Task: estimate the r2SCAN+rVV10 result for Se3 Si2 Te1 in P4$_2$nm, #102.
Answer: binding energy of a hydrogen-like donor 48.6 meV, orbital radius of a hydrogen-like donor 17.1 Å and static permittivity that screens a point charge 8.7

Task: estimate the r2SCAN+rVV10 result for a (111)-oriented surface of Bi2 K6 O1 in Amm2, #38.
Answer: surface energy 0.27 J/m²

Q: What does r2SCAN give for As2 Ba9 Se6 in Cmcm, #63?
A: The energy of formation is -2.05 eV per atom.

Task: estimate the r2SCAN+U+rVV10 result for Cu1 O4 Re1 in P2/c, #13.
Answer: density 7.91 g/cm³ and energy above competing phases -18 meV/atom
Experimentally, Cu1 O4 Re1 (phase not stated) has a density of 5.7 g/cm³.